Simulation summary

Task: estimate the PET-MAD-S 1.6 (machine-learned potential) result for V2W in #164.
Answer: VRH shear modulus G 59.51 GPa, Young's modulus (Voigt–Reuss–Hill average) 160.6 GPa, elastic modulus C11 245.4 GPa, elastic modulus C12 135.6 GPa, elastic modulus C13 143.3 GPa and elastic modulus C33 261.1 GPa

Task: estimate the mBJ result for Al4NP2As in R3m.
Answer: electron band mass 0.25 m₀